Simulation summary

At the r2SCAN meta-GGA level, Ta3AlC [Cmcm] shows a bulk modulus B of 220 GPa.
At the r2SCAN meta-GGA level, ZrTiMo [Imma] shows a bulk modulus B of 146 GPa.
According to r²SCAN+U, Li₃Ni₅O₁₀ [P1] has a bulk modulus B of 110 GPa.
At the r²SCAN+U level, BaV₁₀O₁₅ [Cmce] shows a bulk modulus B of 174 GPa.